Computed values

The Cl_{O}-Al_{Zr} associate in monoclinic zirconia (P21/c) (charge -1, spin 1/2, on the O site with 3 Zr at a mean 2.09 Å, about C1 symmetry, nucleus: Zr with 7 O at 2.07 to 2.27 Å, 3.19 Å from the atom with the most spin) was studied in PBEsol on HSE06 geometries (remark: hardly checked against measurements for such a metal; the orbital term is left out, and may be large; the isotropic part lacks core polarization), where its axial ⁹¹Zr hyperfine coupling b (A∥ = a + 2b) equals -6.56 MHz.